First-principles data

We ran r2SCANh on monoclinic bismuth titanate and found that its calculated bandgap is 3.66 eV. In experiments on Bi4Ti3O12 (phase not stated), the band gap is 3.1 eV.